DFT results

NaInI₄ (sodium tetraiodoindate) (P2₁/c), (010) surface, 2 I (out of 3 I) termination above I, In, I (out of 3 I) and 2 Na / r²SCAN+rVV10 / surface energy: 0.1 J/m²
Rb₄CuSi₂O₇ (P1̄), (101̄) surface, Rb termination above Rb and 2 O / r²SCAN / surface energy: 0.3 J/m²
Ca₂PdPt₃Ge₄ (P4̄m2), (112) surface, PtGe termination above Ca₂PdPtGe₂ / r²SCAN / surface energy: 0.9 J/m²
MnV₅O₁₂ (C2), (100) surface, 3 O termination above O, 2 V and 2 O / r²SCAN / surface energy: 0.7 J/m²
NaInO₂ (sodium indate) (R3̄m), (101̄1) surface, half a plane of Na termination above O / r²SCAN / surface energy: 1.2 J/m²
zinc-blende CuCl (F-43m), (100) surface, ending in half a plane of Cu over Cl / r²SCAN / surface energy: 0.1 J/m²
YCr₄C₄ (I4/m), (130) surface, Cr termination above CrC / r²SCAN / surface energy: 1.9 J/m²
Sr₃Al₂Bi₄ (C2/c), (110) surface, Bi termination above Al / r²SCAN+rVV10 / surface energy: 0.6 J/m²
pyrite-type palladium diantimonide, (100) surface, Sb termination above Pd / r²SCAN / surface energy: 0.6 J/m²
beta-manganese pyrovanadate (C2/m), (110) surface, O termination above O and Mn / r²SCAN+U / surface energy: 0.6 J/m²
melilite Sr₂CoGe₂O₇, (100) surface, O termination above Sr / r²SCAN+U / surface energy: 1.2 J/m²
Mg3W2Al18 (Fd-3m), (110) surface, ending in half a plane of Al over half a plane of MgW, 2 Al, 2 Al, half a plane of Al and Mg2WAl4 / r²SCAN / surface energy: 1.3 J/m²